DFT results

Formula, Symmetry, Method, Shortest distance from N to its first shell of neighbours [Å], Longest distance from N to its first shell of neighbours [Å]
C13H6Cl2N3O2, P21/c, HSE06+D3, 1.042, 1.157